Computed values

1. NbNi4 [I4/m]: r2SCAN meta-GGA second-order elastic constant C33 295.1 GPa, second-order elastic constant C44 113.8 GPa, isotropic Poisson ratio (VRH) 0.346, longitudinal wave speed c_L in a polycrystal 5.968 km s⁻¹, v_t (polycrystal) 2.893 km s⁻¹, Θ_D (elastic) 425.6 K
2. Ir7Pd2 [P-62m]: r2SCAN meta-GGA second-order elastic constant C33 590.5 GPa, second-order elastic constant C44 71.39 GPa, isotropic Poisson ratio (VRH) 0.396, longitudinal wave speed c_L in a polycrystal 4.536 km s⁻¹, v_t (polycrystal) 1.883 km s⁻¹, Θ_D (elastic) 260.2 K
3. Nb2SSe3 [P3m1]: r²SCAN+D3(BJ) second-order elastic constant C33 53.06 GPa, second-order elastic constant C44 6.54 GPa, isotropic Poisson ratio (VRH) 0.298
4. KHF2 [P6_3/mmc]: r2SCAN meta-GGA (remark: doubtful: two programs disagree under PBEsol) second-order elastic constant C33 48.06 GPa, isotropic Poisson ratio (VRH) 0.425, v_t (polycrystal) 1.426 km s⁻¹, Θ_D (elastic) 187.6 K
5. Ba2CoLiN [P4/mmm]: BEEF-vdW second-order elastic constant C33 182.2 GPa, second-order elastic constant C44 16.50 GPa, isotropic Poisson ratio (VRH) 0.268, longitudinal wave speed c_L in a polycrystal 3.990 km s⁻¹, v_t (polycrystal) 2.247 km s⁻¹, Θ_D (elastic) 255.5 K
6. Nb3Mo3Ni2 [P4mm]: HSE06 hybrid DFT second-order elastic constant C33 300.5 GPa, second-order elastic constant C44 80.99 GPa, isotropic Poisson ratio (VRH) 0.351, longitudinal wave speed c_L in a polycrystal 5.777 km s⁻¹, v_t (polycrystal) 2.769 km s⁻¹, Θ_D (elastic) 374.8 K
7. Sc2AgCu2 [I4/mmm]: DFT (PBEsol) second-order elastic constant C33 129.1 GPa, second-order elastic constant C44 50.78 GPa, isotropic Poisson ratio (VRH) 0.334, longitudinal wave speed c_L in a polycrystal 4.864 km s⁻¹, v_t (polycrystal) 2.427 km s⁻¹, Θ_D (elastic) 318.5 K
8. MgCdSe2 [R3m]: r2SCAN meta-GGA second-order elastic constant C33 83.37 GPa, second-order elastic constant C44 14.28 GPa, isotropic Poisson ratio (VRH) 0.354, longitudinal wave speed c_L in a polycrystal 4.051 km s⁻¹, v_t (polycrystal) 1.923 km s⁻¹, Θ_D (elastic) 213.3 K
9. Ca3SO6 [R-3]: WC second-order elastic constant C33 249.9 GPa, second-order elastic constant C44 43.40 GPa, isotropic Poisson ratio (VRH) 0.341, longitudinal wave speed c_L in a polycrystal 7.497 km s⁻¹, v_t (polycrystal) 3.679 km s⁻¹, Θ_D (elastic) 550.0 K
10. NiSe2 [P6_3mc]: HSE06+D3(BJ) second-order elastic constant C33 77.86 GPa, second-order elastic constant C44 14.69 GPa, isotropic Poisson ratio (VRH) 0.325
11. Mg4SSe2Te [I-42m]: DFT (PBEsol) second-order elastic constant C33 56.74 GPa, second-order elastic constant C44 22.03 GPa, isotropic Poisson ratio (VRH) 0.359, longitudinal wave speed c_L in a polycrystal 4.548 km s⁻¹, v_t (polycrystal) 2.132 km s⁻¹, Θ_D (elastic) 238.9 K
12. Al3Mo2Cu [P4/mmm]: DFT (PBEsol) second-order elastic constant C33 290.7 GPa, second-order elastic constant C44 68.64 GPa, isotropic Poisson ratio (VRH) 0.332, longitudinal wave speed c_L in a polycrystal 5.925 km s⁻¹, v_t (polycrystal) 2.973 km s⁻¹, Θ_D (elastic) 406.0 K
13. Pb2Ti2O5 [P4/mmm]: DFT (PBEsol) second-order elastic constant C33 106.8 GPa, second-order elastic constant C44 41.80 GPa, isotropic Poisson ratio (VRH) 0.294, longitudinal wave speed c_L in a polycrystal 4.925 km s⁻¹, v_t (polycrystal) 2.659 km s⁻¹, Θ_D (elastic) 370.1 K
14. LiBa2CuO4 [P4/mmm], on the lattice of LiSr2CuO4: DFT (PBEsol) second-order elastic constant C33 240.7 GPa, second-order elastic constant C44 86.08 GPa, isotropic Poisson ratio (VRH) 0.320, longitudinal wave speed c_L in a polycrystal 6.194 km s⁻¹, v_t (polycrystal) 3.185 km s⁻¹, Θ_D (elastic) 452.1 K
15. Mg3ZnN2O [P4/mmm]: HSE06 hybrid DFT second-order elastic constant C33 335.2 GPa, second-order elastic constant C44 44.36 GPa, isotropic Poisson ratio (VRH) 0.272, longitudinal wave speed c_L in a polycrystal 7.591 km s⁻¹, v_t (polycrystal) 4.246 km s⁻¹, Θ_D (elastic) 630.3 K
16. Rb3ClBr2 [P-3m1]: HSE06 hybrid DFT second-order elastic constant C33 19.54 GPa, second-order elastic constant C44 10.14 GPa, isotropic Poisson ratio (VRH) 0.274, longitudinal wave speed c_L in a polycrystal 2.714 km s⁻¹, v_t (polycrystal) 1.514 km s⁻¹, Θ_D (elastic) 146.1 K
17. Mg2Y3Tl [P-3m1]: r2SCAN meta-GGA second-order elastic constant C33 116.2 GPa, second-order elastic constant C44 27.08 GPa, isotropic Poisson ratio (VRH) 0.249, longitudinal wave speed c_L in a polycrystal 4.179 km s⁻¹, v_t (polycrystal) 2.417 km s⁻¹, Θ_D (elastic) 265.8 K
18. LiVTe2 [P6_3/mmc], on the lattice of LiNbTe2: r2SCAN meta-GGA second-order elastic constant C33 65.39 GPa, second-order elastic constant C44 24.56 GPa, isotropic Poisson ratio (VRH) 0.212, longitudinal wave speed c_L in a polycrystal 3.734 km s⁻¹, v_t (polycrystal) 2.257 km s⁻¹, Θ_D (elastic) 261.4 K
19. Ru2CoAl4 [R-3m]: HSE06 hybrid DFT second-order elastic constant C33 296.6 GPa, second-order elastic constant C44 64.98 GPa, isotropic Poisson ratio (VRH) 0.306, longitudinal wave speed c_L in a polycrystal 6.607 km s⁻¹, v_t (polycrystal) 3.496 km s⁻¹, Θ_D (elastic) 483.1 K
20. MoPd7 [I4/mmm]: HSE06 hybrid DFT second-order elastic constant C33 251.9 GPa, second-order elastic constant C44 87.37 GPa, isotropic Poisson ratio (VRH) 0.329, longitudinal wave speed c_L in a polycrystal 4.991 km s⁻¹, v_t (polycrystal) 2.518 km s⁻¹, Θ_D (elastic) 342.1 K
21. Hf5Ru3 [P4/mmm]: r2SCAN meta-GGA second-order elastic constant C33 265.8 GPa, second-order elastic constant C44 83.77 GPa, isotropic Poisson ratio (VRH) 0.277, longitudinal wave speed c_L in a polycrystal 4.593 km s⁻¹, v_t (polycrystal) 2.551 km s⁻¹, Θ_D (elastic) 322.8 K
22. Ru3Ir2Cu2 [R-3m]: DFT (PBEsol) second-order elastic constant C33 496.1 GPa, second-order elastic constant C44 111.6 GPa, isotropic Poisson ratio (VRH) 0.276, longitudinal wave speed c_L in a polycrystal 5.786 km s⁻¹, v_t (polycrystal) 3.219 km s⁻¹, Θ_D (elastic) 451.8 K
23. Mo4IrRhNi2 [P4/mmm]: r2SCAN meta-GGA second-order elastic constant C33 417.1 GPa, second-order elastic constant C44 155.0 GPa, isotropic Poisson ratio (VRH) 0.315, longitudinal wave speed c_L in a polycrystal 6.065 km s⁻¹, v_t (polycrystal) 3.154 km s⁻¹, Θ_D (elastic) 438.0 K
24. K3ClBr2 [P-3m1]: r2SCAN meta-GGA second-order elastic constant C33 24.36 GPa, second-order elastic constant C44 13.83 GPa, isotropic Poisson ratio (VRH) 0.269, longitudinal wave speed c_L in a polycrystal 3.402 km s⁻¹, v_t (polycrystal) 1.911 km s⁻¹, Θ_D (elastic) 194.7 K
25. Ti2Ru2Co2ZnAl [P-4m2]: r2SCAN meta-GGA second-order elastic constant C33 330.3 GPa, second-order elastic constant C44 101.0 GPa, isotropic Poisson ratio (VRH) 0.301, longitudinal wave speed c_L in a polycrystal 6.449 km s⁻¹, v_t (polycrystal) 3.441 km s⁻¹, Θ_D (elastic) 487.2 K
26. NbMoInC [P-3m1]: r2SCAN meta-GGA second-order elastic constant C33 294.2 GPa, second-order elastic constant C44 106.5 GPa, isotropic Poisson ratio (VRH) 0.268, longitudinal wave speed c_L in a polycrystal 5.874 km s⁻¹, v_t (polycrystal) 3.307 km s⁻¹, Θ_D (elastic) 442.1 K
27. Sc4ZrCd5 [P4/mmm]: r2SCAN meta-GGA second-order elastic constant C33 96.66 GPa, second-order elastic constant C44 66.05 GPa, isotropic Poisson ratio (VRH) 0.295, longitudinal wave speed c_L in a polycrystal 4.471 km s⁻¹, v_t (polycrystal) 2.411 km s⁻¹, Θ_D (elastic) 287.0 K
28. TaW6Al [R-3m]: HSE06 hybrid DFT second-order elastic constant C33 498.3 GPa, second-order elastic constant C44 102.8 GPa, isotropic Poisson ratio (VRH) 0.314, longitudinal wave speed c_L in a polycrystal 5.102 km s⁻¹, v_t (polycrystal) 2.659 km s⁻¹, Θ_D (elastic) 352.2 K
29. In2GaBAs4 [I-42m]: r2SCAN meta-GGA second-order elastic constant C33 122.6 GPa, second-order elastic constant C44 53.41 GPa, isotropic Poisson ratio (VRH) 0.255, empirically predicted hardness H_V 6.468 GPa, longitudinal wave speed c_L in a polycrystal 4.840 km s⁻¹, v_t (polycrystal) 2.776 km s⁻¹
30. YScCTe [P6_3mc], on the lattice of YScCSe: DFT (PBEsol) second-order elastic constant C33 251.3 GPa, second-order elastic constant C44 116.6 GPa, isotropic Poisson ratio (VRH) 0.276, longitudinal wave speed c_L in a polycrystal 6.303 km s⁻¹, v_t (polycrystal) 3.508 km s⁻¹, Θ_D (elastic) 445.9 K
31. NbCr3Al2C2 [P3m1]: r2SCAN meta-GGA second-order elastic constant C33 350.7 GPa, second-order elastic constant C44 150.3 GPa, isotropic Poisson ratio (VRH) 0.215, longitudinal wave speed c_L in a polycrystal 8.121 km s⁻¹, v_t (polycrystal) 4.893 km s⁻¹, Θ_D (elastic) 706.7 K
32. V2CTe [P6_3/mmc]: HSE06 hybrid DFT second-order elastic constant C33 229.2 GPa, second-order elastic constant C44 30.35 GPa, isotropic Poisson ratio (VRH) 0.390, longitudinal wave speed c_L in a polycrystal 5.363 km s⁻¹, v_t (polycrystal) 2.274 km s⁻¹, Θ_D (elastic) 320.8 K